DFT results

intermetallic Ti3Os (#71) by DFT-PBEsol => polycrystalline shear wave velocity 3.082 km s⁻¹, ΘD (elastic) 411.8 K
PdPt3Ag4 (C222) by EAM (force field) => polycrystalline shear wave velocity 1.884 km s⁻¹, ΘD (elastic) 254.7 K
MgRuSi2O6 (#12) by DFT-PBEsol => polycrystalline shear wave velocity 3.524 km s⁻¹, ΘD (elastic) 536.1 K
intermetallic Ta6NiPt (#200) by DFT-PBEsol => polycrystalline shear wave velocity 2.502 km s⁻¹, ΘD (elastic) 327.1 K